First-principles data

We ran rev-vdW-DF2 on ZnAl (space group Cmmm) (remark: doubtful: it includes the strain energy of another functional's geometry) and found that its formation energy per atom is 0.08 eV/atom. We ran LDA on InAlPBr (space group P4mm) (remark: doubtful: it includes the strain energy of another functional's geometry) and found that its formation energy per atom is -0.30 eV/atom. We ran LDA on CsKWF6 (space group P4_2/mmc) and found that its formation energy per atom is -2.73 eV/atom. When Mg2Hg4S3Te3 (space group P3m1) is calculated with PET-OMat-S (machine-learned potential), the formation energy per atom is -0.45 eV/atom.